Calculations on a sheet of Mo4Se7S (+1% biaxial strain in its plane) with PBE (remark: doubtful) yield a conduction band minimum below the vacuum level of 3.77 eV.
Calculations on a sheet of PbSe with LDA (remark: doubtful) yield a conduction band minimum below the vacuum level of 2.91 eV.
Calculations on a sheet of ZnSc2Se4 with HSE06 yield a conduction band minimum below the vacuum level of 3.97 eV.
Calculations on a sheet of InSe with r2SCAN yield a conduction band minimum below the vacuum level of 4.28 eV.